DFT results

With rVV10, we obtain for CaMgBiI (space group No. 166) a volume of 34.8 Å³/atom. Calculations on RuHCl6 (space group No. 12) (at 2 gigapascals) with r2SCAN+rVV10 yield a volume of 20.1 Å³/atom. With SevenNet-l3i5 (machine-learned potential), we obtain for Cs2KRbAg2P2 (space group Pm) an energy of formation of -0.33 eV/atom. With r2SCAN, we obtain for Sc3InO (space group No. 221) an electron-phonon coupling constant λ of 0.344 and an electrons' mean free path at 300 K of 4.702 nm. Calculations on Zn3GaAlS6 (space group No. 160) with PET-OMAD-S+D3(BJ) (machine-learned potential) yield a lowest optical phonon at the zone centre (negative if imaginary) of 40.65 cm⁻¹. Calculations on LaZnAl (space group No. 44) with PET-OMat-S (machine-learned potential) yield a volume of 23.2 Å³/atom. With PBEsol, we obtain for BaLuAgSe3 (space group No. 63) a volume of 25.3 Å³/atom. With SCAN, we obtain for TaGa2Al (space group No. 119) a volume of 15.4 Å³/atom. Calculations on BeHgSn2As4 (space group No. 121) with PBEsol yield a bulk modulus of 62 GPa. Calculations on cubic CsYbCl3 with HSE06 (remark: without LO-TO splitting) yield a top optical phonon of 218 cm-1. With LDA, we obtain for Sc6N3S2O (space group No. 12) a density of states within about 0.4 eV of the Fermi level of 0.306 states/eV per atom. With PBEsol, we obtain for rock-salt CaSe (space group Fm-3m) (+0.5% uniaxial strain along [111]) an energy relative to the unstrained cell of 0.128 meV/atom and a uniaxial stress, positive in tension of 0.350 GPa.